Computed values

At the rev-vdW-DF2 level, CH2C(O)CHC(CH)O adsorbed on CO-precovered Ru(0001) with 3.9 CO per nm² (1.02 nm² cell) shows a net atoms-in-molecules (AIM) charge of the adsorbate of -1.21 e, a change in surface work function after adsorption of -0.30 eV and a highest harmonic wavenumber of the adsorbate of 3095 cm^-1.